## cadmium selenide (space group Fm-3m, cubic), tellurium incorporated on the selenium sublattice (Te_Se), 1 in 27
DFT-r2SCAN results
lattice parameter along the a axis: 5.702 Å
average nearest-neighbor distance at the 6-coordinate dopant site: 2.949 Å
lattice volume change on a per-atom basis: 0.865 %